Computed values

GdAgSb2 [P4/nmm] | r2SCAN meta-GGA | calculated band-gap energy 0.00 eV
Ba2VO4 [P21/c] | r²SCAN+U (remark: the magnetic order is undecided) | magnetization M 0.14 Bohr magnetons per atom
triclinic potassium bismuth copper sulfide KBiCu2S3 [No. 2] | r2SCAN meta-GGA | calculated band-gap energy 0.81 eV
rhombohedral manganese palladium indium antimonide Mn2Pd4InSb [No. 166], (01-18) surface | r2SCAN meta-GGA | work function 4.46 eV